- CuNiPd4 (space group P4/mmm, no. 123): r2SCAN meta-GGA states at the Fermi level 0.67 per eV per atom
- Au3Pt5 (space group Cmmm, no. 65): r2SCAN meta-GGA states at the Fermi level 0.88 per eV per atom
- AsCr5 (space group C2/m, no. 12): r2SCAN meta-GGA states at the Fermi level 0.32 per eV per atom
- GaSb5Ti10 (space group I422, no. 97): r2SCAN meta-GGA states at the Fermi level 0.88 per eV per atom
- AlCu4LaSc2 (space group R-3m, no. 166): r2SCAN meta-GGA states at the Fermi level 0.63 per eV per atom
- CoMn3Rh12 (space group P4/mmm, no. 123): r2SCAN meta-GGA states at the Fermi level 1.00 per eV per atom
- AlIn2 (space group I4/mcm, no. 140): r2SCAN meta-GGA states at the Fermi level 0.41 per eV per atom
- Ba3SrAm2Ir2O12 (space group P-4): r2SCAN meta-GGA states at the Fermi level 0.28 per eV per atom
- Ag2Ba4O (space group P21/m, no. 11): r2SCAN meta-GGA states at the Fermi level 0.50 per eV per atom
- Hg2Mg (space group I4/mmm, no. 139): r2SCAN meta-GGA states at the Fermi level 0.25 per eV per atom
- Ca2Ga2Sn (space group Cmmm, no. 65): r2SCAN meta-GGA states at the Fermi level 0.40 per eV per atom
- AlGe4Ni2Y4 (space group C2/m, no. 12): r2SCAN meta-GGA states at the Fermi level 0.32 per eV per atom